Simulation summary

tetragonal Ta3TiV2C6 (P4mm)
functional: HSE06
density of states within about 0.4 eV of the Fermi level: 0.338 states/eV per atom

Ge2Si (P-3m1)
functional: HSE06
theoretical smallest direct gap: 1.230 eV

tetragonal Au4Pd3 (I4/mmm)
functional: PBEsol
lowest optical phonon at the zone centre (negative if imaginary): 43.35 cm⁻¹

monoclinic GaAl2As2Sb (Pm)
functional: B1WC
theoretical band gap: 1.55 eV

GdY3O4F4 (Cm)
functional: HSE06
remark: doubtful
hole mass (harmonic mean over directions): 2.652 m_e

rhombohedral ZrTi2TaN4 (R3m)
functional: LDA
remark: doubtful: it includes the strain energy of another functional's geometry
formation energy: -2.18 eV/atom

ZrNbF6 (Fm-3m)
functional: WC
volume: 17.7 Å³/atom

monoclinic Rb2AuCuS2 (C2/m)
functional: PET-OMAD-S (machine-learned potential)
formation energy: -0.73 eV/atom

triclinic SrZrPbO5 (P-1), in the CaZrPbO5 lattice
functional: r2SCAN
remark: without LO-TO splitting
highest zone-center phonon frequency: 756 cm-1

hexagonal Ti4MgC2P (P-6m2)
functional: HSE06
theoretical band gap: 0.00 eV

rhombohedral BeZnS2 (R3m), -0.8% (0001) biaxial strain
functional: r2SCAN
lattice constant a: 3.601 Å
lattice constant c: 17.94 Å
density: 3.425 g/cm³
mean distance to the nearest neighbour: 2.158 Å
shortest distance from Zn to its first shell of neighbours: 2.273 Å
longest distance from Zn to its first shell of neighbours: 2.314 Å

rhombohedral Sr2Pt3Cu (R-3m)
functional: HSE06
volume: 19.6 Å³/atom